DFT results

Task: estimate the r2SCAN-D4/SMD//B3LYP-D4 result for the cleavage of the Si-N bond in Si(NH2)(OH)2-NH2 (Si3N4 cluster model) by aqueous HF in the presence of H3PO4 (with 3 extra water molecules treated explicitly, 1 mol L⁻¹ preassembled etchant, via an associative pathway) (remark: this method missed its lab check; the change with temperature is unreliable; ωB97M-V's Si-N barriers are far below those from measured etch rates).
Answer: log10 of the reaction rate per bond in 1/s from the Eyring equation at 80 °C with the preassociated etchant complex at 1 M 4.5 and log10 of the reaction rate per bond in 1/s from the Eyring equation at 160 °C with the preassociated etchant complex at 1 M 6.2

Q: What does LC-ωPBE-D3(BJ)/SMD//B3LYP-D4 give for the aqueous-phase scission of the Si-C linkage by OH⁻ in the Si(CH3)(OH)2-CH3 cluster representing an organosilicate low-κ dielectric (1 M etchant, 3 more waters treated explicitly, associative channel) (remark: this method missed its lab check; the change with temperature is unreliable; B3LYP-D4 and ωB97M-V disagree, so the saddle may be misplaced)?
A: The log10(k_Eyring/s⁻¹) per bond at 80 °C with 1 mol/L etchant is -11.1.

Task: estimate the r2SCAN-D4/SMD//B3LYP-D4 result for WO2(OH)–OWO2OH + H3O⁺(aq) (W–O acid hydrolysis, WO3 cluster model) (no extra explicit H2O, [etchant] = 1 M, hydrolytic pathway) (remark: this method missed its lab check; the change with temperature is unreliable; rough, as its top isn't a saddle; the metal has fewer neighbors than in many solids, so may react far more easily than its film; the metal may hold too few waters; with so few waters the barrier may be far off; ωB97M-V's barriers on metals are below measured ones; forms with a further bridge, which can be much lower, were left out).
Answer: log10(k_Eyring/s⁻¹) per bond at 80 °C with 1 mol/L etchant 7.4 and log10(k_Eyring/s⁻¹) per bond at 160 °C with 1 mol/L etchant 8.3

Q: What does ωB97M-V/C-PCM//B3LYP-D4 give for the aqueous oxidation of the Si-Si bond of SiH2-SiH2 in the ring SiH2(SiH2)5 (a cluster model of amorphous silicon) by peracetic acid (single-step oxidation in 1 M etchant, 3 extra water molecules treated explicitly) (remark: this method missed its lab check; the change with temperature is unreliable)?
A: The log10(k_Eyring/s⁻¹) per bond at 80 °C with 1 mol/L etchant is -7.6.

Q: What does ωB97M-V/C-PCM//B3LYP-D4 give for the aqueous cleavage of the Si-H bond of SiF3-H by F⁻ with NH4⁺ (with 3 extra water molecules treated explicitly, 1 mol L⁻¹ preassembled etchant, via an associative pathway) (remark: this method missed its lab check; the change with temperature is unreliable)?
A: The log10 of the reaction rate per bond in 1/s from the Eyring equation at 80 °C with the preassociated etchant complex at 1 M is 2.4.

Task: estimate the r2SCAN-D4/SMD//B3LYP-D4 result for the aqueous cleavage of the Zr-O bond of Zr(OSiH3)2(OH)-OSiH3 (a cluster model of a silicate of Zr) by H2O2 (keeping its O-O bond) (3 further explicit waters, etchant at 1 mol/L, a path on which the metal first binds the new group) (remark: this method missed its lab check; the change with temperature is unreliable; the metal has fewer neighbors than in many solids, so may react far more easily than its film; the metal may hold too few waters; ωB97M-V's barriers on metals are below measured ones; forms with a further bridge, which can be much lower, were left out).
Answer: log10(k_Eyring/s⁻¹) per bond at 80 °C with 1 mol/L etchant 8.6

Task: estimate the PBE0-D3(BJ)/SMD//B3LYP-D4 result for Si–Ge oxidation by HO2⁻(aq) in SiGe modeled as the Si(GeH3)(OH)2-GeH3 cluster (+1 explicit H2O, [etchant] = 1 M, multi-step oxidation mechanism) (remark: this method missed its lab check; the change with temperature is unreliable; with so few waters the barrier may be far off; ωB97M-V's barriers for Ge and SiGe are far above those from measured etch rates).
Answer: log10(k_Eyring/s⁻¹) per bond at 80 °C with 1 mol/L etchant 7.5

Task: estimate the LC-ωPBE-D3(BJ)/SMD//B3LYP-D4 result for the aqueous cleavage of the In-O bond of In(OH)2(H2O)-OZn(OH)(H2O)2 (a cluster model of an oxide of In, Ga, Zn or Sn, such as IGZO or ITO) by oxalic acid (with 3 extra explicit water molecules and 1 M etchant, route where the new group first attaches to the metal) (remark: this method missed its lab check; the change with temperature is unreliable; the metal has fewer neighbors than in many solids, so may react far more easily than its film; the metal may hold too few waters; ωB97M-V's barriers on metals are below measured ones; forms with a further bridge, which can be much lower, were left out).
Answer: log10(k_Eyring/s⁻¹) per bond at 80 °C with 1 mol/L etchant 5.9